DFT results

| crystal | symmetry | system | theory | remark | calculated VBM–CBM gap [eV] |
|---|---|---|---|---|---|
| orthorhombic AgAlB4 | No. 71 | - | MVS | - | 0.00 |
| CsRbK2Au2Sb2 | Pm | -1% biaxial strain in the (001) plane | vdW-DF3-opt1 | - | 0.99 |
| AgBi2PO6 | P2/m | - | DFT (r2SCAN) | - | 0.45 |
| hexagonal GaSSeTl | No. 186 | +2.4% (0001) biaxial strain | TPSSh | doubtful | 0.29 |